Computed values

| formula | space group | case | functional | Bader charge of the V atom (defect charge +2) [e] | Bader charge of the V atom (defect charge +1) [e] | Bader charge of the V atom (defect charge 0) [e] |
|---|---|---|---|---|---|---|
| wurtzite CdS | P6_3mc | vanadium atom occupying a cadmium lattice site | r2SCAN+rVV10 | 1.64 | 1.55 | 1.35 |